AgBiSnS4 (space group Imma), antimony substituting for tin, 1 in 4 by r2SCAN+D3(BJ)-ATM -> substitution energy 1.07 eV
ordered LaIn0.5Ga0.5 (space group P4/mmm), zinc substituting for gallium, 1 in 8 by DFT (LDA) (remark: doubtful: it includes the strain energy of another functional's geometry) -> substitution energy 0.56 eV
CaTi2O4-type magnesium aluminate, manganese substituting for magnesium, 1 in 6 by hybrid DFT (HSE06) (remark: doubtful: two programs disagree under PBEsol) -> substitution energy 1.97 eV
NaRuBi2O6 (space group R3), N substituting for O (3-fold site), 1 in 18 by DFT-PBEsol -> substitution energy 3.16 eV
ordered Sn0.5Si0.5O2 (space group Cmmm), bromine substituting for oxygen (3-fold site), 1 in 16 by hybrid DFT (HSE06) -> substitution energy 6.44 eV
orthorhombic platinum silicide, tin substituting for platinum, 1 in 16 by PET-OMat-S (machine-learned potential) -> substitution energy 3.48 eV
stannite copper zinc germanium selenide (space group I-42m), palladium substituting for copper, 1 in 8 by DFT-PBEsol -> substitution energy 0.60 eV
kesterite CZTS, bismuth substituting for zinc, 1 in 4 by r2SCAN+rVV10+SOC (remark: doubtful: it includes the strain energy of another functional's geometry) -> substitution energy 3.31 eV
Ti2MoC3 (space group Pnma), scandium substituting for titanium (site 1 of 2), 1 in 16 by hybrid DFT (HSE06) -> substitution energy 0.61 eV
V4MnAl (space group P4/mmm), niobium substituting for vanadium (next to 4 Al, 1 Mn and 9 V), 1 in 16 by DFT-PBEsol -> substitution energy 0.33 eV
PtCoO2 (space group R-3m), tellurium substituting for platinum, 1 in 7 by DFT-PBEsol -> substitution energy 0.36 eV
layered LiRhO2 (space group R-3m), sodium substituting for lithium, 1 in 13 by mBEEF (remark: doubtful: it includes the strain energy of another functional's geometry) -> substitution energy 0.59 eV
In7As2Sb5 (space group P1), selenium substituting for arsenic (site 2 of 2), 1 in 4 by vdW-DF2 (remark: doubtful) -> substitution energy -0.57 eV
stannite-type copper cadmium tin sulfide, silicon substituting for copper, 1 in 8 by DFT (LDA) (remark: doubtful: it includes the strain energy of another functional's geometry) -> substitution energy 2.11 eV
CdHg3Zn4Te8 (space group Pmm2), aluminum substituting for mercury (site 2 of 2), 1 in 6 by DFT (r2SCAN) -> substitution energy 0.14 eV
CaZnIn5 (space group P4/mmm), hafnium substituting for calcium, 1 in 4 by optPBE-vdW (remark: doubtful: it includes the strain energy of another functional's geometry) -> substitution energy 1.81 eV